Computed values

C12H13F3N2O5 [P1] by r²SCAN+rVV10 => shear modulus of elasticity 6.6 GPa, Young's modulus 17.6 GPa, Poisson's ratio 0.33, mass density 1.70 g/cc, inverse volume compressibility 15.4 GPa, Ranganathan–Ostoja-Starzewski anisotropy index 11